DFT results

| formula | symmetry | method | result |
|---|---|---|---|
| orthorhombic Sr-Ag-Zn-Sn compound SrAg$_{2}$ZnSn | Imm2 | DFT-r2SCAN | average net Bader charge per Sr atom 1.43 e; average net Bader charge per Ag atom -0.48 e; average net Bader charge per Zn atom -0.18 e; average net Bader charge per Sn atom -0.28 e |
| rhombohedral B$_{6}$Ba$_{7}$O$_{18}$Zr | R$\bar{3}$ | DFT-r2SCAN | average net Bader charge per Ba atom 1.63 e; average net Bader charge per Zr atom 2.71 e; average net Bader charge per B atom 2.39 e; average net Bader charge per O atom -1.58 e |
| CeBiO2Cl2 | P4mm | r2SCAN+U | average net Bader charge per Ce atom 2.13 e; average net Bader charge per Bi atom 1.94 e; average net Bader charge per O atom -1.29 e; average net Bader charge per Cl atom -0.75 e |
| monoclinic barium silver magnesium fluoride (BaAg$_{2}$MgF$_{6}$) | P2$_{1}$/c | DFT-r2SCAN | average net Bader charge per Ag atom 0.76 e; average net Bader charge per Ba atom 1.70 e; average net Bader charge per Mg atom 1.79 e; average net Bader charge per F atom -0.83 e |